Simulation summary

Ag2FeCuBi2O8 (P-4) | DFT-PBEsol (remark: doubtful: the cell is unstable against strain in DFT) | elastic constant C11 121.5 GPa | elastic constant C12 61.07 GPa | elastic constant C13 29.84 GPa | elastic constant C33 32.15 GPa | elastic constant C44 -98.42 GPa